{"compound": "the gas-phase dissociative ionization e⁻ + HfCpF2 → HfCpF + F⁺ + 2 e⁻", "method": "ωB97M-V//ωB97X-D3(BJ)", "remark": "not checked against measurements; spin-contaminated", "thermodynamic energy threshold E_thr at 0 K [eV]": 24.12}